First-principles data

| compound | symmetry | system | method | remark | result |
|---|---|---|---|---|---|
| amorphous In-Ga-Zn oxide (In:Ga:Zn = 1:4:1) | - | Ga atom (with a share of the trapped electrons; neighbours O at 1.88, 1.92 and 2.06 Å; nearest metal Ga at 2.47 Å; 1.7 Å from the defect) at an O vacancy holding one H (charge -1; as H on metal; the missing O was bonded to 2 Ga and 1 Zn; nearest metals Ga at 1.3 Å, Ga at 1.7 Å, Zn at 2.1 Å, Ga at 3.0 Å and Ga at 3.5 Å) | DFT (r2SCAN) | such values missed their lab check; a learned potential made the glass; metals trap two of the electrons, and in HSE06 such forms are almost never as stable as charge +1 | ⁷¹Ga quadrupole coupling C_Q (eQV_zz/h) -30.6 MHz; quadrupolar asymmetry 0.67 |
| α-cristobalite SiO2(101) with 4.9 single silanols per nm² | - | band of the Si-O stretch of OH bonded to Si (mixed with the motion of the slab's own bonds; the highest in wavenumber of 3 such; one mode per cell) at the reacting site after the step O-H* + SiPh(OMe)3 → O-SiPh(OMe)2* + MeOH, 1.6 nm² cell | DFT-PBEsol | such values missed their lab check in r2SCAN+rVV10; another conformer than in r2SCAN+rVV10; the product may have lower forms | band position (harmonic approximation) 1004 cm^-1 |
| beta-Ga2O3 | C2/m | Li on Ga's site next to a vacancy of O, on the Ga site with 4 O neighbours at a mean 1.84 Å and the O site with 3 Ga neighbours at a mean 1.91 Å, net spin 1 μB at charge +1 and 0 μB at charge 0 | DFT (r2SCAN) | the host also self-traps holes; from an extrapolated curve; such barriers missed their lab check, and real ones can be far lower | classical hole trapping barrier from configuration-coordinate potential energy curves, defect charge 0 before capture 0.09 eV; non-radiative hole-capture barrier by Marcus theory, starting from charge state 0 0.13 eV |
| interstitial O near the interface of amorphous HfO2 on amorphous In2O3 | - | 2.5 Å into the amorphous HfO2 from interface 1, bonded to 2 Hf + 1 O at charge +2, bonded to 3 Hf at charge -2 | hybrid DFT (HSE06) | one site in one model; includes a wider rearrangement of the stack; the defect moves or rebonds away from this site; not converged with the cell's size; its depth differs with its charge; this method missed its lab check; includes rebonding | ΔQ (+2/-2) 35.3 amu^½ Å |
| amorphous InGaZnO$_4$ with 6.9 OH/nm² | - | band of the rock of CH2 bonded to C and N (mixed with the rock of CH3 bonded to C; the higher in wavenumber of 2 such; one mode per cell) at the reacting site before the step O-SiH2(NEt2)* + H2O → O-SiH2(OH)* + HNEt2 (earlier: SiH2(NEt2)2 binds at O-H and loses NEt2 as HNEt2), cell area 1.2 nm² | rev-vdW-DF2 | such values missed their lab check in r2SCAN+rVV10; one small patch, and a learned potential made the glass | band position (harmonic approximation) 1187 cm^-1 |
| the aqueous cleavage of the Al-N bond of Al(OH)2(H2O)-NHAl(OH)2(H2O) (a cluster model of AlN) by water | - | 3 further explicit waters, in pure water, hydrolysis | ωB97M-V/SMD//B3LYP-D4 | this method missed its lab check; the metal has fewer neighbors than in many solids, so may react far more easily than its film; the metal may hold too few waters; ωB97M-V's barriers on metals are below measured ones; forms with a further bridge, which can be much lower, were left out | log₁₀(k$_{TST}$/s⁻¹) per bond (pure H₂O, 25 °C) 2.9 |
| reaction Ti(N(CH3)2)2Cl2* → Ti(CH3NCH2)(N(CH3)2)Cl2* + H* on Al-terminated Al3Ti(110) precovered with 17.1 H per nm² | - | surface cell area 1.4 nm² | harmonic transition-state theory on RPBE//rev-vdW-DF2 | the layer rearranges into a higher form than its reference, and a lower one may exist; the barrier may be far too high, as the path may not begin at the reactant's lowest pose; the search may have missed a lower arrangement of the layer; the barrier may be too low, as DFT didn't follow the whole path; may be too fast, as any rise to the separated fragments isn't counted; the reactant is unbound in this method, so this means little | 200 °C forward rate constant, log10(k/s⁻¹) -0.7; 300 °C forward rate constant, log10(k/s⁻¹) 1.6; 400 °C forward rate constant, log10(k/s⁻¹) 3.3 |
| oxygen vacancy near the interface of silicon (001) with HfSiO$_4$ | - | 0.9 Å into the amorphous HfSiO4 from interface 1, the upper (001) face of Si against HfSiO4, total charge 0, reaction: Si-Si + H2 → Si-H + H-Si | HISS + transition-state theory with a kT/h prefactor | one path at one site in one model; not checked against measurements | log10 of the forward rate constant (s⁻¹) from the ZPE-corrected barrier at 125 °C -6.5; log10 of the forward rate constant (s⁻¹) from the ZPE-corrected barrier at 400 °C 1.6; log10 of the reverse-reaction rate per second with zero-point vibrational energy correction, 125 °C -16.1; log10 of the reverse-reaction rate per second with zero-point vibrational energy correction, 400 °C -4.0 |